Simulation summary

| formula | space group | system | method | remark | result |
|---|---|---|---|---|---|
| Ir8Rh | I4/mmm | (100) surface, 4.1 Å film | HISS | doubtful: it includes the strain energy of another functional's geometry | surface energy per unit area 3.35 J/m2 |
| defect chalcopyrite Ga2HgS4 | - | neutral S self-interstitial, 35-atom cell, chemical potentials of the pure elements | PBEsol+D3(BJ) | doubtful: it includes the strain energy of another functional's geometry | E_f 1.12 eV |
| Y4BSe3 | Cmmm | - | r2SCAN meta-GGA | - | bulk modulus 80 GPa |
| InGeS3 | - | sheet | DFT-LDA | - | calculated largest gap near E_F 0.739 eV; calculated energy gap between occupied and unoccupied states 0.739 eV |
| rock-salt SnSe | Fm-3m | Sn-site Lu, 1 of 16 replaced | vdW-DF2 | - | calculated energy gap between occupied and unoccupied states 0.000 eV |
| Cd2SSe | P-4m2 | Se-site Br, 1 of 8 replaced | HSE06 hybrid DFT | doubtful: it includes the strain energy of another functional's geometry | substitutional energy 0.92 eV |
| Cd4S3Te | Pm | Cd-site In (site 2 of 4), 1 of 16 replaced | SOGGA11 | doubtful: it includes the strain energy of another functional's geometry | substitutional energy 1.06 eV |
| Ni2CoMoSi5 | I-4m2 | - | GGA-PBEsol | - | electronic DOS in a window of about ±0.2 eV centered on the Fermi energy 0.419 states/eV per atom; Hill-averaged shear modulus G_H 74.24 GPa; Hill-averaged Young's modulus 196.9 GPa; elastic stiffness constant C11 316.9 GPa; elastic stiffness constant C12 112.7 GPa; elastic stiffness constant C13 138.6 GPa |